Task: estimate the DFT (r2SCAN) result for MgIn4Bi (Cmcm).
Answer: average Bader charge of Mg 1.38 e, average Bader charge of In -0.21 e and average Bader charge of Bi -0.54 e

Q: What does DFT (r2SCAN) give for Li2S5O16 (C2/c)?
A: The energy above hull (E_hull) is 0.0 meV atom⁻¹, the E_coh is 4.19 eV per atom and the ρ_calc is 2.39 g/cm3.

Task: estimate the DFT (r2SCAN) result for NbPd2Pt4 (C2/m).
Answer: nearest-neighbour Pd–Pd distance 2.73 angstrom, shortest Pd–Pt distance 2.76 angstrom and shortest Nb–Pt distance 2.77 angstrom

Task: estimate the DFT (r2SCAN) result for Pb2CdUO6 (P21/c).
Answer: average Bader charge of Pb 1.40 e, average Bader charge of Cd 1.35 e, average Bader charge of U 2.92 e and average Bader charge of O -1.18 e

Task: estimate the DFT (r2SCAN) result for Ba3ZnON2 (P4/mmm).
Answer: ab-plane hole mass 0.77 m₀ and hole effective mass along the c axis 1.4 m₀

Q: What does DFT (r2SCAN) give for MgZnNI (Pnma)?
A: The magnitude of CQ(Zn) is 66.0 MHz, the frequency of the uppermost Zn NQR line is 19.8 MHz, the N-site Vzz is -2.43 ×10²¹ V/m², the N quadrupolar asymmetry parameter ηQ is 0.90, the magnitude of CQ(N) is 1.20 MHz and the frequency of the uppermost N NQR line is 1.17 MHz.

Task: estimate the DFT (r2SCAN) result for Ca7Mg6Si14 (P6/mmm).
Answer: nearest-neighbour Si–Si distance 2.26 angstrom, shortest Mg–Si distance 2.67 angstrom and shortest Ca–Si distance 3.12 angstrom

Task: estimate the DFT (r2SCAN) result for Sr2MgAl3 (R-3m).
Answer: average Bader charge of Sr 1.21 e, average Bader charge of Mg 1.19 e and average Bader charge of Al -1.20 e

Task: estimate the DFT (r2SCAN) result for MgRuSn2 (Cmcm).
Answer: formation enthalpy -0.19 eV per atom

Q: What does r²SCAN shifted to the HSE06 gap give for In2PaVO8 (Cmmm)?
A: The RI (long-wavelength limit) is 2.31, the high-frequency relative permittivity is 5.34, the refractive index at 589 nm is 2.46, the optical birefringence (λ → ∞) is 0.284, the birefringence at a wavelength of 589 nm is 0.351 and the Abbe coefficient is 10.

Task: estimate the DFT (r2SCAN) result for MgHf (R-3m).
Answer: CIELAB lightness L* 84, redness (a*) -6, CIELAB b* (+ yellow, − blue) 0.00 and C*ab 6

Task: estimate the DFT (r2SCAN) result for Nd7Pt3 (P63mc) (remark: metallic, and in good metals electrons carry most of the heat).
Answer: Pugh ratio (K/G) 3.34, longitudinal elastic wave velocity (vl) 2.91 km/s, vt 1.35 km/s, average speed of sound 1.52 km/s, Debye temperature 147 K and κL,min 0.33 W/(m·K)